{"compound": "CF2/fluorinated m-HfO2(-111) (18.3 F nm⁻²)", "system": "coverage 0.76 per nm², intact", "method": "rev-vdW-DF2//r2SCAN+rVV10", "remark": "not checked against measurements; the surface is metastable, as it has a lower form", "binding energy to the surface (negative if bound) [eV]": -0.79}
{"compound": "BCl3 adsorbed on α-cristobalite SiO2(101) with 2.4 OSiMe3 and 2.4 OH per nm²", "system": "coverage 0.61 per nm², intact", "method": "rev-vdW-DF2//r2SCAN+rVV10", "remark": "not checked against measurements; distant slab atoms move, so it may depend on the cell's size; one of several forms of this termination; at best metastable, as a reacted form is lower in r2SCAN+rVV10", "binding energy to the surface (negative if bound) [eV]": -0.40}